Computed values

formula	case	method	remark	thermochemical threshold energy at 0 K [eV]
process TiH2F2(g) + e⁻ → TiH2F(g) + F⁺(g) + 2e⁻	-	CCSD(T)//ωB97X-D3(BJ)	not checked against measurements	23.52
gas-phase DEA reaction HfBr3 + e⁻ → HfBr2⁻ + Br	-	B2GP-PLYP-D3(BJ)//ωB97X-D3(BJ)	not checked against measurements	3.13
gas-phase ion-pair formation e⁻ + Ru(allyl)I(CO)3 → Ru(allyl)(CO)3⁺ + I⁻ + e⁻	-	r2SCAN-D4//ωB97X-D3(BJ)	not checked against measurements	6.26
gas-phase dissociative electron attachment e⁻ + TiF2(NMe2)2 → TiF2(NMe2) + NMe2⁻	-	B2GP-PLYP-D3(BJ)//ωB97X-D3(BJ)	not checked against measurements	2.87
gas-phase dissociative ionization e⁻ + SnH(OMe) → Sn(OMe) + H⁺ + 2 e⁻	-	ωB97M-V//ωB97X-D3(BJ)	not checked against measurements	16.13
the gas-phase dissociative ionization e⁻ + SiMe3(NiPr2) → SiMe2(NiPr2) + CH3⁺ + 2 e⁻	-	B2GP-PLYP-D3(BJ)//ωB97X-D3(BJ)	not checked against measurements	13.53
process MoS2(g) + e⁻ → MoS(g) + S⁺(g) + 2e⁻	-	ωB97M-V//ωB97X-D3(BJ)	not checked against measurements	14.87
the gas-phase dissociative ionization e⁻ + TiHCl2 → TiCl2 + H⁺ + 2 e⁻	-	B2GP-PLYP-D3(BJ)//ωB97X-D3(BJ)	not checked against measurements	15.92
gas-phase DI process e⁻ + ZrO(OH)2 → 2e⁻ + ZrO(OH)⁺ + OH	-	B2GP-PLYP-D3(BJ)//ωB97X-D3(BJ)	not checked against measurements	11.89
gas-phase dissociative ionization e⁻ + SiH2(OtBu) → SiH(OtBu) + H⁺ + 2 e⁻	-	CCSD(T)//ωB97X-D3(BJ)	not checked against measurements	15.91
gas-phase DEA reaction CH2CN + e⁻ → CH2C⁻ + N	parent molecule: cyanomethyl radical	ωB97M-V//ωB97X-D3(BJ)	not checked against measurements	5.95
gas-phase electron-impact dissociative ionization e + FeBr(CO) → Fe(CO)⁺ + Br + 2e	-	PBE0-D3(BJ)//ωB97X-D3(BJ)	not checked against measurements	10.99
gas-phase electron-impact reaction e + GeH2Cl → GeH2⁺ + Cl + 2e with the cation as loosely bound fragments	-	B2GP-PLYP-D3(BJ)//ωB97X-D3(BJ)	not checked against measurements	11.77
gas-phase dissociative ionization e⁻ + MoCl5(SMe) → MoCl5⁺ + SMe + 2 e⁻	-	B2GP-PLYP-D3(BJ)//ωB97X-D3(BJ)	not checked against measurements	9.71
gas-phase dissociative electron attachment e⁻ + PO(OMe) → P(OMe) + O⁻	-	CCSD(T)//ωB97X-D3(BJ)	not checked against measurements	5.72
gas-phase DEA reaction GaHCl + e⁻ → GaCl⁻ + H	-	PBE0-D3(BJ)//ωB97X-D3(BJ)	not checked against measurements	0.70
the gas-phase ion-pair formation e⁻ + FeBr(CO)2 → FeBr(CO)⁻ + CO⁺ + e⁻	-	PBE0-D3(BJ)//ωB97X-D3(BJ)	not checked against measurements; a ground state's spin is unsure	13.44
gas-phase dissociative ionization e⁻ + GeMeBr2 → GeMeBr + Br⁺ + 2 e⁻	-	B2GP-PLYP-D3(BJ)//ωB97X-D3(BJ)	not checked against measurements	13.76
the gas-phase dissociative ionization e⁻ + FeOF → FeF⁺ + O + 2 e⁻	-	B2GP-PLYP-D3(BJ)//ωB97X-D3(BJ)	not checked against measurements; a ground state's spin is unsure	12.64
the gas-phase ion-pair formation e⁻ + Ru(MeCp)(NH2) → Ru(MeCp)⁺ + NH2⁻ + e⁻	-	B2GP-PLYP-D3(BJ)//ωB97X-D3(BJ)	not checked against measurements	8.84
the gas-phase dissociative ionization e⁻ + IrMe(CO)2 → IrMe(CO)⁺ + CO + 2 e⁻	-	CCSD(T)//ωB97X-D3(BJ)	not checked against measurements	9.98
process AsOCl3(g) + e⁻ → AsOCl2(g) + Cl⁺(g) + 2e⁻	-	PBE0-D3(BJ)//ωB97X-D3(BJ)	not checked against measurements	15.77
gas-phase ion-pair dissociation e⁻ + HNSi → SiN⁺ + H⁻ + e⁻	parent molecule: iminosilylene	r2SCAN-D4//ωB97X-D3(BJ)	not checked against measurements	14.75
gas-phase ion-pair dissociation e⁻ + SbOF3 → SbF3⁺ + O⁻ + e⁻	-	r2SCAN-D4//ωB97X-D3(BJ)	not checked against measurements	12.32
Cl⁻ + Al channel in DEA to gaseous AlCl	-	r2SCAN-D4//ωB97X-D3(BJ)	not checked against measurements	1.57
gas-phase dissociative ionization e⁻ + c-C4H8 → C4H7 (SMILES [CH]1CCC1) + H⁺ + 2 e⁻	parent molecule: cyclobutane	PBE0-D3(BJ)//ωB97X-D3(BJ)	-	17.66
process GeFI2(g) + e⁻ → GeFI(g) + I⁺(g) + 2e⁻	-	B2GP-PLYP-D3(BJ)//ωB97X-D3(BJ)	not checked against measurements	11.16
the gas-phase dissociative electron attachment e⁻ + SnMe2Cl2 → SnMeCl2 + CH3⁻	-	B2GP-PLYP-D3(BJ)//ωB97X-D3(BJ)	not checked against measurements	2.90
the gas-phase dissociative electron attachment e⁻ + RuO2H2 → Ru(O)H2 + O⁻	-	B2GP-PLYP-D3(BJ)//ωB97X-D3(BJ)	not checked against measurements	4.45
gas-phase dissociative electron attachment e⁻ + BH2(tBu) → BH2⁻ + tBu	-	r2SCAN-D4//ωB97X-D3(BJ)	not checked against measurements; a ground state's spin is unsure	3.20
gas-phase DEA reaction SiHFBr + e⁻ → SiHBr⁻ + F	-	PBE0-D3(BJ)//ωB97X-D3(BJ)	not checked against measurements	3.68
dissociative attachment (e + Ni(OH) → OH⁻ + Ni, gas phase)	-	CCSD(T)//ωB97X-D3(BJ)	not checked against measurements; spin-contaminated	1.67